Calculated properties

We ran HSE06-D3(BJ)//r2SCAN+rVV10 with a CCSD(T) cluster correction on the etch step (*O)SiF(CH3)2 + HF(g) + NH3(g) → *OH + NH3(g) + SiF2(CH3)2(g) (HF breaking the last Si-O back bond, with NH3 as the proton's relay) on (101) surface of α-cristobalite SiO2 with a single-silanol density of 4.9 nm⁻² (lateral cell size: 1.63 nm²) (remark: r2SCAN+rVV10 missed its lab check on barriers; a barrierless path may exist; a higher saddle may lie on the way; a proton is already shared or passed in the adsorbed state) and found that its activation barrier relative to the adsorbed reactants is 1.01 eV and its overall activation barrier including desorption (largest uphill energy difference from any state to a later one) is 1.67 eV.